First-principles data

With ωB97M-V//ωB97X-D3(BJ), we obtain for the gas-phase silylation Pt(acac)2 + SiH4 → Pt(SiH3)(acac) + Hacac (Hacac: acetylacetone (enol), acac: acetylacetonate) (remark: not checked against measurements; a far lower saddle may exist) a ΔH<sub>TS</sub> (298 K, singlet, step 1 of 2, vs. separated reactants) of 109.4 kJ mol⁻¹.
With transition-state theory on optB88-vdW//r2SCAN+rVV10, we obtain for the reaction Et2S2 → C2H5S* + C2H5S* (Et2S2 = diethyl disulfide) on clean Ru(0001) surface (lateral cell area 1.01 nm², under 10 Pa of gas) (remark: r2SCAN+rVV10 missed its lab check on sticking probabilities; an upper limit; no saddle was found) a log10 γ (γ = reaction probability per collision) at 250 °C of 0.0.
With r²SCAN, we obtain for interstitial lithium in α-quartz silica (P3<sub>2</sub>21, no. 154) (spin state with total moment 1 μB for defect charge 0 and 0 μB for defect charge -1) (remark: one charge is never the lowest (negative U); from an extrapolated curve; such values missed their lab check) a reorganisation energy λ for q = -1, starting at the q = 0 equilibrium geometry of 3.43 eV.
Calculations on the etch step (*Si)2(*SiH)Si(OH) + HCl(g) → (*Si)(*SiH)SiCl(OH) + *SiH (HCl breaking the Si-Si back bond) on Si(100)-(2×1) with one OH and one H on each dimer, all OH on the same side of the dimer row (surface area of 1.18 nm² per cell) with HSE06-D3(BJ)//r2SCAN+rVV10 (remark: r2SCAN+rVV10 missed its lab check on barriers; a lower path may exist) yield an activation energy from the adsorbed state of 2.33 eV, a relative energy of the transition state, with the separated reactants as zero of 1.79 eV and a reverse reaction barrier of 2.20 eV.
Calculations on a surface Hf atom (bonded to 6 O, and to N of the adsorbate; 3.2 Å below the adsorbate-free surface's top heavy atom) beside intact adsorbed NH3 on HfO<sub>2</sub> (amorphous, 6.7 surface OH per nm²) (areal coverage of 0.84 per square nanometer) with r2SCAN+rVV10 (remark: one small patch, and a learned potential made the glass) yield a smallest bond length d(Hf–O) of 2.01 Å, a longest Hf–O bond of 2.26 Å and a Hf–N bond length to the adsorbate of 2.42 Å.
Calculations on the reaction NH<sub>3</sub>* + Cl* → NH<sub>2</sub>* + HCl* on Si-terminated C54-TiSi<sub>2</sub>(111) with harmonic transition-state theory on r2SCAN+rVV10//rev-vdW-DF2 (remark: the same calculation in rev-vdW-DF2 missed its lab check on barriers) yield a log₁₀(k<sub>1</sub>/s⁻¹), forward step, per site with θ = 1 for each adsorbed reactant, T = 200 °C of 2.7, a log₁₀(k<sub>1</sub>/s⁻¹), forward step, per site with θ = 1 for each adsorbed reactant, T = 300 °C of 4.5, a log₁₀(k<sub>1</sub>/s⁻¹), forward step, per site with θ = 1 for each adsorbed reactant, T = 400 °C of 5.7 and a log10 of the reverse rate constant in s⁻¹ at 300 °C, per site at unit coverages of 9.0.
Calculations on C on As's site in zinc-blende InAs (F-43m) (charge -1, no free-carrier scattering, 1e20 defects/cm³) with PBEsol (partly with r2SCAN force constants) + T-matrix and Boltzmann transport (remark: the same calculation in r2SCAN missed its lab check on dopants that give free carriers; the defect's scattering is probably a little low; the host's gap nearly or wholly closes in this functional) yield a mean defect-induced phonon scattering rate at 0.5 THz of 0.052 ns⁻¹, a mean defect-induced phonon scattering rate at 1 THz of 2.2 ns⁻¹, a mean defect-induced phonon scattering rate at 1.5 THz of 43 ns⁻¹ and a mean defect-induced phonon scattering rate at 2 THz of 69 ns⁻¹.
With HSE06 on r2SCAN geometries, we obtain for a Zn atom (bonded to 3 O and 1 H; to 4 O without the defect; 1.88 Å from the defect) at an O vacancy holding one H (charge +1; as H on metal; the missing O was bonded to 1 In and 3 Zn; nearest metals Zn at 1.9 Å, Zn at 2.0 Å, In at 2.0 Å, Zn at 2.8 Å and Zn at 3.3 Å) in InGaZnO<sub>4</sub> with an amorphous structure (remark: such values missed their lab check; a learned potential made the glass; includes a lasting rearrangement of the glass) a nuclear quadrupole coupling constant C_Q of ⁶⁷Zn of -23.7 MHz.
Calculations on interstitial hydrogen in ferroelectric lithium niobate (R3c, no. 161) with r2SCAN with HSE06 band edges + a polaron self-interaction correction (remark: a lower state may be missing; a charge may not be stable; such peaks were too low in GaN; not checked against measurements) yield a peak emission energy E<sub>em</sub> for hole capture at charge 0 (if radiative) of 3.65 eV.
Calculations on the gas-phase reaction cyclo[C(CH(CH3)2)CH2CH2C(CH3)CHCH] → cyclo[C(C(CH2)(CH3))CH2CH2C(CH3)CHCH] + H2 with RPBE//PBE0-D3(BJ) (remark: not checked against measurements) yield a reaction enthalpy Δ<sub>r</sub>H at T = 298 K of 79.5 kJ mol⁻¹.
Calculations on an O atom (bonded to 4 In; 2.71 Å from the defect) at interstitial H (charge -1; as H on metal; nearest metals In at 1.9 Å, In at 2.0 Å, In at 2.7 Å, Zn at 2.9 Å and In at 3.2 Å) in amorphous In-Ga-Zn oxide (In:Ga:Zn = 3:1:1) with r²SCAN (remark: not checked against measurements; a learned potential made the glass; usually not the lowest form at this charge; includes a lasting rearrangement of the glass; without the cell's charged background, about 0.2 eV higher per unit of positive charge; with the core hole its sign may differ) yield an O 1s BE shift (initial state only) vs. mean O BE of the defect-free film of -0.22 eV and an O 1s binding energy shift in the initial-state approximation, relative to the same atom without the defect of -0.01 eV.
With r2SCAN+rVV10, we obtain for a free-standing (101) slab of polar orthorhombic (Pca21) Hf<sub>0.5</sub>Zr<sub>0.5</sub>O<sub>2</sub> with 8 cation layers (pristine surfaces, applied biaxial strain +1.5%, c-axis polarization, Hf and Zr occupying alternate cation planes) (remark: not checked against measurements; it may have no barrier to the lower form; only metastable) a ⟨d<sub>M</sub>–O⟩ for μ_2-O at the positive polar surface of 2.01 Å, an average Bader charge of 2-fold coordinated O on the positive polar surface of -1.25 e, a ⟨d<sub>M</sub>–O⟩ for μ_3-O at the positive polar surface of 2.15 Å and an average Bader charge of 3-fold coordinated O on the positive polar surface of -1.32 e.
Calculations on an ordered monolayer of the amine C4H11N (R-NH2 → RNH2*, R = butyl) on bare Co(0001) (4.76 molecules per nm², 1 per cell) with rev-vdW-DF2 (remark: this kind of calculation missed its lab check) yield a monolayer height, measured from the uncoated surface's highest atom to the molecules' highest atom with H omitted of 6.9 Å.
Calculations on the gas-phase electron-impact dissociative ionization AlClI + e⁻ → I⁺ + AlCl + 2e⁻ with PBE0-D3(BJ)//ωB97X-D3(BJ) (remark: not checked against measurements) yield an E<sub>th</sub> (thermochemical, 0 K) of 12.12 eV.
Calculations on the surface reaction HCOO_ads → CO<sub>2</sub>_ads + H_ads on Rh(111) with 11.9 × 10¹⁴ cm⁻² of preadsorbed F (in-plane cell area 1.01 nm²) with rev-vdW-DF2 (remark: this method missed its lab check on clean surfaces' barriers; the barrier may be too high, as the path starts above the reactants' lowest state; the saddle is mainly another motion than the bond's breaking) yield an E<sub>a</sub> from the adsorbed reactant of 1.07 eV and a reverse activation energy relative to the separately adsorbed products of 1.55 eV.
Calculations on the oxygen–vacancy complex (O<sub>N</sub>–V<sub>N</sub>) in disilicon dinitride oxide (Cmc2<sub>1</sub>, no. 36) (charge -1, spin 1/2, about C1 symmetry, nucleus: Si with 1 O at 1.65 Å, 2 N at 1.75 to 1.77 Å and 1 Si at 2.25 Å, 2.25 Å from the atom with the most spin) with HSE (remark: the isotropic part lacks core polarization) yield a smallest-magnitude principal value of the ²⁹Si hyperfine tensor of 17.5 MHz, a ²⁹Si A-tensor principal component of second-largest magnitude of 25.1 MHz and a ²⁹Si principal hyperfine coupling constant of largest magnitude of 27.9 MHz.
With ωB97M-V//ωB97X-D3(BJ), we obtain for the gas-phase dissociation SiBr(OMe)⁺ → Si(OMe) + Br⁺ (remark: not checked against measurements) a dissociation energy at 0 K of 6.67 eV.
With ωB97M-V//r2SCAN+rVV10, we obtain for the etch reaction LaF3(s) + 2 CH4(g) → LaF(CH3)2(g) + 2 HF(g) of bulk crystalline LaF<sub>3</sub> (P-3c1) (remark: only r2SCAN+rVV10 has a lab check's verdict) a net reaction energy per atom removed of 10.42 eV.
With r2SCAN+rVV10, we obtain for tetrakis(dimethylamido)hafnium adsorbed on a full inhibitor layer of butylphosphonic acid (bound by BuPO3H2 → PC4H10O3* + ½ H2; 5.6 per nm²), less one molecule per cell, on clean (100) surface of TiN (A = 1.78 nm² per cell) an interatomic distance of the closest molecule–inhibitor hydrogen–hydrogen pair of 2.29 Å, a height of the precursor Hf atom above the topmost heavy atom of the undisturbed layer of 3.3 Å and a net Bader charge of the adsorbed molecule of 0.01 e.
With ωB97M-V/SMD//B3LYP-D4 with 12 explicit outer waters, we obtain for the water-solvated [BiF<sub>2</sub>(OH)(H<sub>2</sub>O)<sub>2</sub>] complex (square pyramidal, singlet) an intrinsic atomic orbital charge summed over the explicit outer waters of 0.01 e.
Calculations on the reaction W(CO)5* → W(CO)4* + CO* (further dissociation; following W(CO)6 → W(CO)5* + CO*; the grafted W is bonded to four Mo of the surface) on Mo(110) clean surface (A = 1.12 nm² per surface cell) with RPBE//r2SCAN+rVV10 (remark: not checked against measurements; the products lie above the transition state) yield an activation energy from an intermediate of 0.30 eV and a ΔE‡_overall, largest rise from any state to a subsequent one of 0.47 eV.
With DD-RSH-CAM, we obtain for a ruthenium-on-silicon substitution in 3C-silicon carbide a ZPL of the conduction-band-to-defect transition (initial charge state +1) of 1.53 eV, a Franck–Condon relaxation energy on electron trapping by the +1 charge state of 0.24 eV, a mean phonon energy of the q → q − 1 electron-capture transition with q = +1 of 91 meV, a lower-bound Huang-Rhys factor for capture of an electron by the defect with charge +1 of 2.7, a classical nonradiative multiphonon (NMP) barrier for electron capture in charge state +1 of 1.71 eV and a free-to-bound emission peak (radiative electron capture, initial q = +1) of 1.29 eV.
With r2SCAN-D4//ωB97X-D3(BJ), we obtain for the gas-phase dissociative ionization e⁻ + RuCpMe(CO)2 → RuCpMe(CO)⁺ + CO + 2 e⁻ (remark: not checked against measurements) an E<sub>th</sub> (thermochemical, 0 K) of 9.56 eV.
With PBE0-D3(BJ)/SMD//B3LYP-D4, we obtain for the aqueous cleavage of the Si-O bond of Si(OH)2-O in the ring Si(OH)2O(SiH2O)3 (a cluster model of SiO2) by HF2⁻ (3 added explicit waters, c(etchant) = 1 mol/L, along the associative path) (remark: this method missed its lab check) an activation free energy at 25 °C (largest rise from the reactants or any earlier minimum) of 50.2 kJ mol⁻¹ and a lg(k/s⁻¹) per bond from Eyring theory at 25 °C and c(etchant) = 1 mol/L of 4.0.